gaseous TaF4(OSiMe3)⁻, doublet, anion of: tetrafluoro(trimethylsiloxo)tantalum by ωB97X-D3(BJ) → widest angle at tantalum between Ta–F and Ta–O bonds 119 deg
ordinary oxygen site in the vicinity of the interface of amorphous SiO2 on amorphous InGaZnO4, model #2, 4.4 Å into the amorphous InGaZnO4 from interface 2, total charge +1, reaction: O-H → H on another O, sought towards the channel's middle by HISS + transition-state theory with a kT/h prefactor (remark: one path at one site in one model; not checked against measurements) → decadic logarithm of the forward rate constant in 1/s, corrected for zero-point energy, at 125 °C 2.3, decadic logarithm of the forward rate constant in 1/s, corrected for zero-point energy, at 400 °C 6.9
single Ir adatom at an A-type step on Ir(111) with 50% Mn in the edge row, at every other site by transition-state theory on RPBE with PBEsol's prefactor (remark: the same calculation in r2SCAN+rVV10 missed its lab check on barriers; the adatom is metastable, as it's lower once it enters or rearranges the surface; the added element's arrangement is assumed; the prefactor is assumed, and may be tenfold off; only a scale, as the barrier is under 3 kT) → exchange-mediated step-descent rate per path, 400 °C 1.5e+11 s⁻¹
TiN(111), with a full layer of O in the places of the next N, and H on one O in three, inhibitor layer of trimethoxy(propyl)silane (bound by Si(nPr)(OMe)3 + H* → SiC5H13O2* + CH4O), 1.62 nm² cell by r2SCAN+rVV10 (remark: this method missed its lab check on layers' densities and losses) → differential reaction energy per molecule between coverages of 0 and 0.6 nm⁻² -0.80 eV, differential reaction energy per molecule between coverages of 0.6 and 1.2 nm⁻² -0.98 eV, differential reaction energy per molecule between coverages of 1.2 and 1.8 nm⁻² -0.73 eV, differential reaction energy per molecule between coverages of 1.8 and 2.5 nm⁻² -0.15 eV
diamond cubic silicon in Fd-3m, Sn-vacancy complex (VSi–SnSi), net magnetization 1 μB (q = -1), 0 μB (q = -2) by r2SCAN + one-dimensional multiphonon theory with HSE06 coupling (remark: it has rearranged away from the named sites; one charge would lose its carrier to a band; other routes probably dominate; such values missed their lab check badly, and real capture can be far faster) → electron trapping cross-section at 300 K, direct multiphonon mechanism, trap charge -1 before capture 2.6e-18 cm²
single Ta atom on freestanding monolayer 1H-WS2 with an O_S substitutional defect in the upper face by r2SCAN+rVV10 (remark: not checked against measurements; a trap on the path costs more to leave; from below, a trap on the path costs more to leave) → out-of-plane diffusion barrier across the sheet from the top side, from the landing site 2.97 eV, crossing barrier from the lower face to the upper face, with the landed adatom as initial state 1.76 eV
the gas-phase dissociation GeH2(NH2)2 → GeH(NH2)2 + H by ωB97M-V//ωB97X-D3(BJ) (remark: not checked against measurements) → ΔE_diss(0 K) 3.42 eV
cyclo[CH(O)CHCHCHCHCHCHCH]* + * → cyclo[CHCHCHCHCHCHCHCH]* + O* over Cu(111) by harmonic transition-state theory on optB88-vdW//rev-vdW-DF2 (remark: the same calculation in rev-vdW-DF2 missed its lab check on barriers) → log10 kf(200 °C) in s⁻¹ 11.2, log10 kf(300 °C) in s⁻¹ 11.6, log10 kf(400 °C) in s⁻¹ 11.9, log10(k_rev/s⁻¹) at 300 °C, per site at unit coverages 5.5
H at an interstitial site in amorphous In-Ga-Zn oxide (In:Ga:Zn = 5:1:6 at. ratio), O of the OH group coordinated to 2 In + 1 Zn, avg. of 11 sites, εF at CBM, vs. 1/2 H2 by HSE06 (remark: a learned potential made the glass; not checked against measurements) → energy required to form the defect in charge state +1 -0.90 eV
H_i near the SiO2/4H-SiC interface, polar (0001) and (000-1) faces, 0.6 Å into the amorphous SiO2 from interface 1, the Si face, (0001), of 4H-SiC against SiO2, bonded to 1 Si at charge +1, bonded to 1 Si at charge -1 by r2SCAN (remark: one site in one model; shallow levels aren't counted) → stable charge state at the VBM of 4H-SiC 1 e, lowest-formation-energy charge state at the 4H-SiC conduction band minimum -1 e
La2Ni5C3 in P4/mbm, relaxed using the r2SCAN functional by HSE06 → average Fermi velocity 3.14 ×10⁵ m/s
freestanding ZrO2 membrane with (111) faces and 5 cation layers, derived from the polar oIII polymorph (Pca2_1), uncapped clean surfaces, c-axis polar by PBEsol on r2SCAN+rVV10 geometries (remark: not checked against measurements) → parent bulk phase energy with the monoclinic (P21/c) bulk set to zero 52.3 meV per cation, vacuum level difference between the polar faces (positive minus negative) -1.31 eV
defective SrTiO3 in the perovskite structure with 1 O vacancy and 2 Ti-site Ga per 8 f.u., lowest arrangement found, stress-free, space group Pmm2, pseudocubic axes a ≤ b ≤ c, single domain at 0 K and fixed strain by r2SCAN+rVV10 with PBEsol's Born charges and ε∞ (remark: this method missed its lab check; the cell is polar, so this may be a frozen ferroelectric's response; its symmetry isn't settled; omits the quantum motion that keeps real SrTiO3 non-polar) → dielectric constant along c between fields of ±1 MV/cm 163, ΔPc at 1 MV/cm 14.38 μC/cm2, stored energy density ∫E dP from 0 to 1 MV/cm along c 4.88 J/cm³
free pair of neutral zinc and lanthanum atoms, lowest-energy electronic solution found, head-on encounter, energy as ECM by scalar-relativistic Hartree-Fock (remark: not checked against measurements) → minimum interatomic separation R_min in a collision at 1 eV 2.501 Å, minimum interatomic separation R_min in a collision at 3 eV 2.189 Å, minimum interatomic separation R_min in a collision at 10 eV 1.805 Å, minimum interatomic separation R_min in a collision at 30 eV 1.463 Å, minimum interatomic separation R_min in a collision at 100 eV 1.135 Å, minimum interatomic separation R_min in a collision at 300 eV 0.887 Å
amorphous In-Ga-Zn oxide (In:Ga:Zn = 10:1:1), O atom (of those within 4 Å) whose 1s level changes most at an O vacancy (charge 0) by LAK on r2SCAN geometries (remark: such values missed their lab check; a learned potential made the glass; most sites may ionize in a larger cell; some sites include a lasting rearrangement of the glass) → ¹⁷O NMR quadrupolar coupling magnitude abs(C_Q), averaged over 14 sites 2.89 MHz, unsigned ¹⁷O QCC (C_Q), min. over 14 sites 1.05 MHz, highest absolute value of C_Q(¹⁷O) across 14 sites 5.63 MHz, SD (1σ) of abs(C_Q) for ¹⁷O over 14 sites 1.48 MHz, site-averaged magnitude of C_Q for ¹⁷O coordinated to 2 In and 1 Ga (3 sites) 4.26 MHz, size of the quadrupole coupling C_Q of ¹⁷O (mean over the 5 sites where it's bonded to 4 In) 2.09 MHz
rhodium aluminide (RhAl) in Pm-3m, suspended (100)-oriented film, 0.45 nm in thickness,, conduction along [011] at 300 K, 3 layers of atoms, each face ending in aluminum by RPBE on rescaled r2SCAN geometries (remark: not checked against measurements; the relaxation wasn't fully converged; functionals differ widely on its moments) → ballistic conductance per unit width at E − EF = -0.2 eV 4.81 G₀/nm, ballistic conductance per unit width at E − EF = -0.1 eV 5.63 G₀/nm, ballistic conductance per unit width at E − EF = +0.1 eV 6.63 G₀/nm, ballistic conductance per unit width at E − EF = +0.2 eV 7.34 G₀/nm
indium gallium zinc oxide (ZnInGaO4) in R3m, Ag dopant on a Zn site (AgZn) by HSE06 (remark: less sure for a partly filled d or f shell; the host's gap may be too narrow) → trap level Et − Ev (1+/0) 1.00 eV, donor ionization energy (1+/0) 2.04 eV, acceptor ionization energy (0/1-) 2.14 eV, trap depth Ec − Et (0/1-) 0.90 eV
clean NiAl(110) surface, Si atom (in Cl2HSi; bonded to H and 2 Cl, and to Ni of the surface) of reacted SiHCl3 (split into Cl2HSi (on Ni) and Cl (on Al and Ni)), areal coverage of 1.08 per square nanometer by r2SCAN+rVV10 (remark: other products may be lower) → interatomic distance between bonded Si and H atoms 1.48 Å, Si-Cl bond length (min) 2.13 Å, longest Si–Cl bond 2.17 Å, silicon–nickel bond distance to the surface 2.18 Å, height z (z = 0 at the top heavy atom of the adsorbate-free surface) 2.1 Å
*CHCHC → *CHC + *CH on the Al-terminated (100) facet of RuAl by rev-vdW-DF2 → stretched C–C distance of the dissociating bond in the transition state 2.24 Å, magnitude of the imaginary frequency at the transition state in the rigid-slab approximation 297 cm-1, q_Bader(ads) at the TS -3.40 e, ZPE correction to the forward barrier -0.15 eV
SiF3N(CH3)2* → SiF2N(CH3)2* + F* on Co/Si-terminated CoSi(100) by optB88-vdW//rev-vdW-DF2 (remark: the same calculation in rev-vdW-DF2 missed its lab check) → intrinsic activation energy of the surface step, from the adsorbed reactant 0.76 eV, transition-state energy referenced to the vapour-phase reactant -0.23 eV
rutile germanium dioxide in P4_2/mnm, oxygen–germanium divacancy (VO–VGe), charge -1, spin 1/2, about Cs symmetry, nucleus: Ge with 6 O at 1.75 to 1.99 Å, 4.3 Å from the atom with the most spin by r2SCAN on HSE06 geometries (remark: the isotropic part lacks core polarization) → a_iso(⁷³Ge) 1.79 MHz, uniaxial part (A∥ − A_iso)/2 of the Ge-73 hyperfine tensor 0.01 MHz
amorphous In-Ga-Zn oxide (In:Ga:Zn = 1:3:6), Zn atom (neighbours O at 1.87, 1.91, 1.93 and 2.24 Å; nearest metal Zn at 2.94 Å; 4.67 Å from the defect) at an O vacancy (charge +1; the missing O was bonded to 2 Ga and 2 Zn; nearest metals Ga at 1.8 Å, Zn at 2.2 Å, Zn at 2.4 Å, Ga at 3.0 Å and Zn at 3.1 Å) by HSE06 on r2SCAN geometries (remark: a learned potential made the glass; it may ionize in a larger cell; this form is never the stable one in HSE06) → Ns↑ − Ns↓ in the atom's PAW sphere 0.007 electrons, p component of the local spin magnetization in the PAW sphere 0.005 electrons, d spin density integrated over the atom's PAW sphere 0.000 electrons
gas-phase reaction GeH3(SiH3) → GeH3 + SiH3 by CCSD(T)//PBE0-D3(BJ) → BDE at 298 K 305.6 kJ mol⁻¹
a-SiCN:H with 39 at.% H (modeled as Si36N22C28H54), reaction Si-CH3 + NH3 → Si-NH2 + CH4 of one molecule with one Si-CH3 bond, site selected for a low-lying product state, Si–C distance 1.85 Å, first shell of 2 N and 2 C for the attacked Si, 3 H and 1 Si for the leaving C, Si–C–neighbor angles 108°, 110°, 114° by r2SCAN+rVV10 (remark: this method missed its lab check on reaction energies; the glass is a bond-switching model) → Gibbs free energy of reaction at 25 °C with the byproduct released to the gas phase and each gas at 1 bar -1.03 eV, Gibbs free energy of reaction at 400 °C with the byproduct released to the gas phase and each gas at 1 bar -1.02 eV, Gibbs free energy of reaction at 900 °C with the byproduct released to the gas phase and each gas at 1 bar -1.02 eV